Simulation summary

Formula & Symmetry & System & Theory & Result \\
\hline
ferroelectric orthorhombic HfO2 & - & nearest-neighbor Zr_Hf–H_i pair & DFT-HSE06 & metastable charge-state transition level (+/0) referenced to the VBM 5.36 eV; metastable donor ionization energy (+/0) 0.73 eV; metastable acceptor ionization energy (0/-) 2.70 eV; metastable charge-state transition level (0/-) under the CBM 3.38 eV \\
theta-Al2O3 & C2/m & nearest-neighbor Ga_Al–H_i pair & DFT-r2SCAN & metastable charge-state transition level (+/0) referenced to the VBM 4.44 eV; metastable acceptor ionization energy (0/-) 2.46 eV \\